Computed values

Task: estimate the transition-state theory on HSE06-D3(BJ)//r2SCAN+rVV10 result for the etch step (*Si)(*SiH)SiBr2 + HBr(g) → (*SiH)SiBr3 + *SiH (HBr breaking the Si-Si back bond; once the site has reacted with 1 HBr) on (110)-oriented silicon in which every top surface atom carries one H atom (1.25 nm² supercell) (remark: r2SCAN+rVV10 missed its lab check on barriers; a lower path may exist).
Answer: log10 of the reaction rate per free site in s⁻¹ from the gas phase at 1 Torr and 25 °C -25.0, log10 of the reaction rate per free site in s⁻¹ from the gas phase at 1 Torr and 250 °C -13.3, log10 of the reaction rate per free site in s⁻¹ from the gas phase at 1 Torr and 600 °C -6.9, common logarithm of the rate coefficient in s⁻¹ for crossing the barrier from the adsorbed state at 25 °C -20.2, common logarithm of the rate coefficient in s⁻¹ for crossing the barrier from the adsorbed state at 250 °C -6.5 and common logarithm of the rate coefficient in s⁻¹ for crossing the barrier from the adsorbed state at 600 °C 0.7

Q: What does transition-state theory on rev-vdW-DF2//r2SCAN+rVV10 give for the etch step (*O)2SiF2 + HF(g) → (*O)SiF3 + *OH (HF breaking the Si-O back bond; once the site has reacted with 1 HF) on α-quartz SiO2(10-10) surface with 7.6 vicinal Si-OH groups per nm² (1.31 nm² supercell) (remark: r2SCAN+rVV10 missed its lab check on barriers)?
A: The log10 of the reaction rate per free site in s⁻¹ from the gas phase at 1 Torr and 250 °C is -5.0, the log10 of the reaction rate per free site in s⁻¹ from the gas phase at 1 Torr and 600 °C is -2.0, the common logarithm of the rate coefficient in s⁻¹ for crossing the barrier from the adsorbed state at 25 °C is -11.9, the common logarithm of the rate coefficient in s⁻¹ for crossing the barrier from the adsorbed state at 250 °C is -1.5 and the common logarithm of the rate coefficient in s⁻¹ for crossing the barrier from the adsorbed state at 600 °C is 4.1.

Q: What does transition-state theory on rev-vdW-DF2//r2SCAN+rVV10 give for the etch step (*Ge)3GeBr + HF(g) → (*Ge)2GeBrF + *GeH (HF breaking the Ge-Ge back bond) on Ge(111) with a full layer of H, one on each top Ge atom (surface unit cell of 1.25 nm²) (remark: r2SCAN+rVV10 missed its lab check on barriers)?
A: The log10 of the reaction rate per free site (s⁻¹) from the gas at 1 Torr and 25 °C is -27.6, the log10 of the reaction rate per free site (s⁻¹) from the gas at 1 Torr and 250 °C is -14.5, the log10 of the reaction rate per free site (s⁻¹) from the gas at 1 Torr and 600 °C is -7.3, the log10 of the unimolecular rate constant in s⁻¹ at 25 °C, adsorbed state to transition state is -22.3 and the log10 of the unimolecular rate constant in s⁻¹ at 250 °C, adsorbed state to transition state is -7.6.